DFT results

amorphous InGaZnO4 of low density (5.53 g/cm³), O atom (bonded to 1 In and 3 Zn; 3.95 Å from the defect) at an O vacancy (charge 0; the missing O was bonded to 1 Ga and 2 Zn; nearest metals Zn at 1.7 Å, Ga at 1.9 Å, Zn at 2.5 Å, Zn at 3.3 Å and Ga at 3.8 Å)
functional: r²SCAN
remark: such values missed their lab check; a learned potential made the glass; it may ionize in a larger cell
quadrupole coupling C_Q of ¹⁷O: 1.86 MHz
field-gradient asymmetry η: 0.62